Crystal  Case  Functional  Remark  E_B(Mn 2p3/2) (adsorbate-free surface E_vac = 0, calibrated to one experimental line) [eV]
hydrogen-passivated Si(100)-2×1 surface with a single H on every dimer atom  Mn atom (in C7H9Mn; bonded to 5 C, and to Si of the surface) of the adsorbed product of the step Si-H* + Mn(EtCp)2 → Si-Mn(EtCp)* + EtCpH, adsorbed at an areal density of 0.85/nm²  PBEsol ΔSCF on r²SCAN+rVV10 geometries  its lab check passed, but had no case like this; its calibration, in a metal, may not carry over; the product may have lower forms; less sure, as electrons probably drifted into a level that the hole pulls down; about the mean of a spin-split line; less sure for a transition metal in a compound  645.23